Q: What does r²SCAN molecular dynamics give for the boron recoil atom in boron nitride (hexagonal BN structure, bonded to 3 N, 192-atom cell at 0 K, at r2SCAN+rVV10's lattice, kicked about 3° off [10-10], 59° from pointing at a bonded neighbour, on a line that passes 0.1 Å from the N atom 2.9 Å ahead, one trajectory after a recoil of 67.5 eV)?
A: The PKA kinetic energy at t = 23.33 fs is 2.02 eV, the PKA kinetic energy at t = 35.21 fs is 3.41 eV, the PKA kinetic energy at t = 50.65 fs is 3.41 eV, the PKA kinetic energy at t = 77.15 fs is 1.25 eV, the PKA kinetic energy at t = 115.13 fs is 0.72 eV and the PKA kinetic energy at t = 171.07 fs is 0.65 eV.

Q: What does r²SCAN molecular dynamics give for the sulfur recoil atom in molybdenum(IV) sulfide (2H polytype, 3-fold Mo-coordinated, 150-atom supercell at 0 K, r2SCAN+rVV10 lattice constants, recoil along [-0.18 -0.82 1 0.12], 50° from the nearest bond direction, impact parameter 0.8 Å to the Mo atom 3.9 Å ahead, single trajectory at a 24.8 eV recoil)?
A: The PKA kinetic energy at t = 441.32 fs is 0.15 eV and the PKA kinetic energy at t = 662.51 fs is 0.00 eV.

Task: estimate the r²SCAN molecular dynamics result for the oxygen recoil atom in hafnium dioxide (m-phase (baddeleyite, a < b < c, β = 99°), PKA coordinated by 3 Hf, 192 atoms, T = 0 K, recoil along [0.56 1 0.7] at 55° to a bonded-neighbour direction, passing 0.8 Å from the O atom 2.7 Å downrange, one trajectory, E_PKA = 35.7 eV).
Answer: PKA kinetic energy at t = 2.71 fs 33.73 eV, PKA kinetic energy at t = 3.8 fs 32.05 eV, PKA kinetic energy at t = 5.48 fs 28.96 eV, PKA kinetic energy at t = 8.44 fs 24.10 eV, PKA kinetic energy at t = 12.36 fs 19.64 eV and PKA kinetic energy at t = 18.39 fs 12.08 eV

Task: estimate the r²SCAN molecular dynamics result for the selenium recoil atom in tungsten diselenide (2H polytype, 3-fold W-coordinated, 150-atom supercell at 0 K, r2SCAN+rVV10 lattice constants, recoil along [-0.18 -0.82 1 0.12], 50° from the nearest bond direction, impact parameter 0.8 Å to the W atom 4.1 Å ahead, single trajectory at a 51.4 eV recoil).
Answer: PKA kinetic energy at t = 695.27 fs 0.39 eV, PKA kinetic energy at t = 1040.04 fs 1.62 eV and PKA kinetic energy at t = 1558.69 fs 0.02 eV

Task: estimate the r²SCAN molecular dynamics result for the nitrogen recoil atom in gallium(III) nitride (space group P6_3mc) (hexagonal wurtzite lattice, struck atom bound to 4 gallium atoms, cell of 192 atoms at 0 K, a single 17.2 eV recoil in the [-1 0.57 0.43 0.55] direction, 33° from heading straight for a bonded atom, initial line of flight missing the gallium atom 1.6 Å ahead by 1.1 Å).
Answer: PKA kinetic energy at t = 2.92 fs 14.91 eV, PKA kinetic energy at t = 3.66 fs 13.56 eV, PKA kinetic energy at t = 5.16 fs 10.25 eV, PKA kinetic energy at t = 7.64 fs 7.24 eV, PKA kinetic energy at t = 11.81 fs 7.02 eV and PKA kinetic energy at t = 17.48 fs 3.07 eV